First-principles data

| formula | space group | system | functional | remark | substitution energy [eV] |
|---|---|---|---|---|---|
| hexagonal Pt2Si3 | P63/mmc, hexagonal | Ge on the Pt site (GePt), 1/12 substitution | OFR2 | doubtful: it includes the strain energy of another functional's geometry | 2.49 |
| rhombohedral Bi2Sb2S3 | R-3m, rhombohedral | Sn on the Sb site (SnSb), 1/8 substitution | r2SCAN+D3(BJ) | - | 0.60 |
| trigonal ordered Ba0.5Sr0.5AgSb | P-3m1, trigonal | As on the Sb site (AsSb), 1/8 substitution | r2SCAN | - | 0.02 |
| A15 Nb3Al | Pm-3n | As substituting for Nb, 1 in 24 | HSE06 | - | -1.09 |
| tetragonal ZnRh9W2 | P4/mmm, tetragonal | Ga on the Zn site (GaZn), 1/4 substitution | SevenNet-l3i5 (machine-learned potential) | - | -0.43 |
| cubic CuCo2Nb | Fm-3m, cubic | Ni on the Cu site (NiCu), 1/8 substitution | PET-OMat-S (machine-learned potential) | - | 0.04 |
| cubic Cu3Ru4LaO12 | Im-3, cubic | S on the O site (SO), 1/24 substitution | r2SCAN | - | 2.41 |
| ScPt5Pd2 | C2/m | Ni substituting for Pt (next to 8 Pt and 4 Sc), 1 in 20 | r2SCAN | - | 0.41 |
| orthorhombic ordered CdS0.75Se0.25 | Pmn21, orthorhombic | Pb on the Cd site (PbCd) (site 1 of 3), 1/16 substitution | r2SCAN | - | 0.87 |
| trigonal Ti2CN | P3m1, trigonal | Hf on the Ti site (HfTi) (site 6 of 6), 1/24 substitution | vdW-DF3-opt2 | doubtful: it includes the strain energy of another functional's geometry | 0.10 |
| Ni3Ti-type Pd3Ti | - | Mg on the Ti site (MgTi) (site 2 of 2), 1/12 substitution | HSE06 | doubtful | -0.44 |
| trigonal VNb2Ta3C6 | P3m1, trigonal | Ti on the Ta site (Ti_Ta) (site 2 of 3), 1/12 substitution | MACE-MPA-0 (machine-learned potential) | - | -0.87 |
| cubic GaNiPdSc | F-43m, cubic | Ta on the Sc site (TaSc), 1/8 substitution | HSE06 | - | 1.33 |
| D022 Pd3Ta | - | Mg on the Pd site (MgPd) (site 1 of 2), 1/27 substitution | PBEsol | - | 0.68 |
| SnGeSSe3 | P-1 | Te substituting for Se (site 1 of 3), 1 in 12 | optB88-vdW | - | 0.32 |
| monoclinic ordered Sr0.5Ca0.5PbTe2 | P2/m, monoclinic | Al on the Pb site (AlPb) (site 1 of 2), 1/8 substitution | vdW-DF | doubtful: it includes the strain energy of another functional's geometry | 1.34 |
| rhombohedral InRuLa3 | R3c, rhombohedral | Mg on the In site (MgIn), 1/6 substitution | PBEsol | - | 1.11 |
| orthorhombic V2Zn3O8 | Cmce, orthorhombic | Sn on the vanadium site (Sn_V), 1/4 substitution | HSE06 | - | 6.45 |
| Mg6ZnIn2 | P-62m | Cu substituting for Mg (12-fold site), 1 in 18 | HSE06 | doubtful: it includes the strain energy of another functional's geometry | 0.35 |
| trigonal PtTiS4 | P-3m1, trigonal | Rh on the Pt site (RhPt), 1/6 substitution | optB88-vdW | doubtful: it includes the strain energy of another functional's geometry | 0.05 |
| rhombohedral Al5Ga2P4As3 | R3m, rhombohedral | N on the P site (NP) (site 3 of 4), 1/16 substitution | SevenNet-0 (machine-learned potential) | - | 0.50 |
| CaZnO2 | P3121 | Ga substituting for Zn, 1 in 9 | SevenNet-0+D3(BJ) (machine-learned potential) | - | -0.61 |
| NiAs-type CoSb | - | Bi on the Sb site (BiSb), 1/16 substitution | r2SCAN | - | 0.85 |
| monoclinic Hf8C3N2 | C2/m, monoclinic | Se on the C site (SeC) (site 2 of 2), 1/6 substitution | rev-vdW-DF2 | doubtful: it includes the strain energy of another functional's geometry | 3.01 |